DFT results

According to ωB97M-V/SMD//B3LYP-D4 with 12 explicit outer waters, [Pb(C6H5O2)(H2O)2]+ in water (seesaw, singlet, ligand bound by 1 phenolic O and 1 phenolic OH, protonated at coordinated phenolic O; ligand, in any protonation state: catecholate) has a total intrinsic atomic orbital charge on the outer waters of 0.15 e.